HSE06 predicts that ScNi2Pt2Au in Imm2 (+2.4% biaxial strain in the (001) plane) has a mean atomic volume of 15.3 Å^3/atom.
WC gives LiAg₂NbSe₄ in #111 a mean atomic volume of 28.9 Å^3/atom.
r2SCAN gives NbNiAs in #189 a mean atomic volume of 14.2 Å^3/atom.
HISS gives TaZr₂Ru₄Ge₂Si₂ in #71 a mean atomic volume of 15.3 Å^3/atom.
rev-vdW-DF2 predicts that MoSiO2 in P3m1 (at 4 GPa) has a mean atomic volume of 11.2 Å^3/atom.
PBEsol gives ordered Hg₀.₄Zn₀.₆Se₀.₄S₀.₂Te₀.₄ in #1 (P1 order with 59% unlike pairs) a mean atomic volume of 26.2 Å^3/atom.
SCAN gives Fr₂HfH₆ in #164 a mean atomic volume of 20.5 Å^3/atom.
PBEsol gives MnFeZrGe₂ in #119 (at 3 GPa) a mean atomic volume of 14.6 Å^3/atom.
PET-OMat-S (machine-learned potential) gives GdCoGe₃ in #65 a mean atomic volume of 18.6 Å^3/atom.
r2SCAN gives TaNb₃Mo₃Al in #146 (-0.75% biaxial strain in the (11-20) plane) a mean atomic volume of 16.7 Å^3/atom.
PET-OMat-S (machine-learned potential) gives LiLuO₂ in #141 (+1.5% biaxial strain in the (110) plane) a mean atomic volume of 12.2 Å^3/atom.
rev-vdW-DF2 predicts that Nb₃VSe₁₀ in #6 has a mean atomic volume of 25.7 Å^3/atom.